Calculated properties

When the reaction N-H* + SiCl4 → N-SiCl3* + HCl (first ligand exchange) on α-cristobalite SiO2(101) slab with 4.9 surface NH2 sites per nm² (1.63 nm² cell) is calculated with rev-vdW-DF2//r²SCAN+rVV10 (remark: r2SCAN+rVV10 missed its lab check on barriers; the surface is metastable, as it has a lower form), the intrinsic activation energy (adsorbed state to transition state) is 0.28 eV, the energy of the activated complex with the isolated reactants taken as zero is -0.12 eV, the activation barrier for the reverse reaction, starting from the adsorbed products is 0.13 eV and the overall barrier Eb (biggest climb from any state to a downstream state, up to and including desorption) is 0.35 eV.

When tetragonal Hf0.5Zr0.5O2 in P42/nmc with P at 12.5% of the cation sites and cation vacancies at 3.12% of the cation sites for charge neutrality (stress-free, one quasi-random Zr14Hf13P4O64 cell) is calculated with r²SCAN+rVV10 (remark: the tetragonal cell is distorted, and is tetragonal only on average), the mean BEC of P is 4.10 e, the mean BEC of Hf is 5.22 e, the mean BEC of Zr is 5.28 e and the mean BEC of O is -2.47 e.